Computed values

HSE06 gives CdBe$_4$Te$_5$ (I-4m2, #119) (temperature: 300) a phonon thermal conductivity along c at room temperature from Boltzmann transport calculations with the HSE06 hybrid functional of 6.00 W/mK.
r2SCAN gives Zr$_3$RhO (Cmcm, #63) (remark: without scattering by electrons; metallic, and in good metals electrons carry most of the heat; the lattice part leaves out scattering by electrons, so may be too high) an aa component of the lattice thermal conductivity tensor at room temperature (BTE with r2SCAN force constants) of 5.00 W/mK, a κ$_L$ along b at room temperature (r2SCAN, phonon BTE) of 3.37 W/mK, a lattice thermal conductivity along the c axis at room temperature (BTE, r2SCAN) of 4.58 W/mK, a Tr(κ$_L$)/3 of the isotopically pure material at room temperature (BTE, r2SCAN functional) of 4.38 W/mK and a κ$_L$ along the highest-κ direction at room temperature (r2SCAN, BTE) of 5.00 W/mK.